Simulation summary

orthorhombic ReMoNb2S8 in Pmm2; r²SCAN+rVV10; DOS within ~0.4 eV of E_F 0.479 states/eV per atom
SrAg2Ga in R-3m, Ca substituting for Sr, 25% Ca; DFT-r2SCAN; DOS within ~0.4 eV of E_F 0.445 states/eV per atom
orthorhombic NiB in Cmcm; DFT-r2SCAN; DOS within ~0.4 eV of E_F 0.289 states/eV per atom
monoclinic Nb4CN in P2_1/m; rVV10; DOS within ~0.4 eV of E_F 0.442 states/eV per atom
cubic Ga7AlPt4 in P-43m, zinc on the gallium site (Zn_Ga) (site 2 of 3), 1 in 28; DFT-r2SCAN (remark: doubtful); DOS within ~0.4 eV of E_F 0.330 states/eV per atom
monoclinic Ge7C in Cm, aluminum on the germanium site (Al_Ge) (site 6 of 7), 14.3% Al; MS2 (remark: doubtful); DOS within ~0.4 eV of E_F 0.123 states/eV per atom
monoclinic Si7C in Cm; DFT-PBEsol; DOS within ~0.4 eV of E_F 0.104 states/eV per atom; mixing enthalpy (reference states: Si and C, both in space group C2/m) 145.8 meV atom⁻¹
PbNbO3 in Pm-3m; SCAN; DOS within ~0.4 eV of E_F 0.405 states/eV per atom
trigonal MoP in P3m1, neutral oxygen interstitial defect (O_i), under +1.2% of biaxial strain in the (0001) plane, 36-atom cell; AM05; DOS within ~0.4 eV of E_F 0.399 states/eV per atom
hexagonal Ni2AsSb in P-6m2, neutral interstitial arsenic (As_i), 32-atom cell; DFT-r2SCAN; DOS within ~0.4 eV of E_F 0.501 states/eV per atom
PtSTe in P-3m1, Bi substituting for Te, 1 in 8; r²SCAN+D3(BJ)-ATM; DOS within ~0.4 eV of E_F 0.404 states/eV per atom
TiNbSi4 in Amm2; DFT-PBE; DOS within ~0.4 eV of E_F 0.414 states/eV per atom
lautite (CuAsS) in Pnma, neutral S vacancy, 24-atom cell; optB88-vdW; DOS within ~0.4 eV of E_F 0.083 states/eV per atom
tetragonal RuZrO4 in I4_1md; DFT-PBEsol; DOS within ~0.4 eV of E_F 0.529 states/eV per atom
trigonal Mo2WTaS8 in P3m1; LAK; DOS within ~0.4 eV of E_F 0.173 states/eV per atom
trigonal WSiC2 in P3m1; rSCAN; DOS within ~0.4 eV of E_F 0.277 states/eV per atom
GaMo2C MAX phase, neutral missing molybdenum atom (v_Mo), 32-atom cell; DFT-PBEsol; DOS within ~0.4 eV of E_F 0.535 states/eV per atom
trigonal GeSi4C in P3m1, neutral fluorine interstitial defect (F_i), 24-atom cell; DFT (LDA); DOS within ~0.4 eV of E_F 0.175 states/eV per atom
W6Mo in P-1; DFT-PBE; DOS within ~0.4 eV of E_F 0.507 states/eV per atom
Cr2GaC MAX phase in P63/mmc, N substituting for C, 25% N; DFT-PBEsol; DOS within ~0.4 eV of E_F 0.946 states/eV per atom
monoclinic Bi2P2S3 in C2/m; AM05 (remark: doubtful: the cells may differ in a second way, such as a distortion that only some of them made, so their differences needn't come from the stated change); DOS within ~0.4 eV of E_F 0.312 states/eV per atom
MAX-phase Ti2CGe, scandium on the titanium site (Sc_Ti), 1 in 16; DFT-PBEsol; DOS within ~0.4 eV of E_F 0.415 states/eV per atom
trigonal Mo3WTaP5 in P3m1, neutral missing molybdenum atom (v_Mo) (site 1 of 3), 30-atom cell; DFT (LDA); DOS within ~0.4 eV of E_F 0.371 states/eV per atom
MnFeCoNi5 in P4/mmm; DFT-PBEsol; DOS within ~0.4 eV of E_F 0.920 states/eV per atom; spin polarization around the Fermi energy -15.47 %; largest atomic spin magnetic moment 3.054 μ_B